Computed values

Formula & Space group & Functional & Remark & ΔE_mix vs. C2/m In2Ge2O7 and C2/m In2Sn2O7 [meV/atom] \\
\hline
SnIn2GeO7 & Cm, No. 8 & r²SCAN+rVV10 & doubtful: it includes the strain energy of another functional's geometry & -9.420 \\